Calculated properties

Q: What does rev-vdW-DF2 give for HCHO on N(CH3)2-precovered Mo(110) (4.5 N(CH3)2/nm²) (simulation cell of 1.12 nm² in the surface plane) (remark: the layer rearranges into a higher form than its reference, and a lower one may exist)?
A: The shortest bond from adsorbate C to surface Mo is 2.18 Å, the shortest bond from adsorbate O to surface Mo is 2.12 Å, the C-H bond length within the adsorbate is 1.10 Å and the C-O bond length within the adsorbate is 1.44 Å.

Task: estimate the rev-vdW-DF2 result for chd adsorbed on Mo/Si-terminated tetragonal MoSi2(110) (chd: 1,3-cyclohexadiene).
Answer: shortest bond from adsorbate C to surface Mo 2.42 Å, shortest bond from adsorbate C to surface Si 1.94 Å, shortest bond from adsorbate H to surface Mo 2.11 Å, longest C-C bond length within the adsorbate 1.54 Å and C-H bond length within the adsorbate 1.15 Å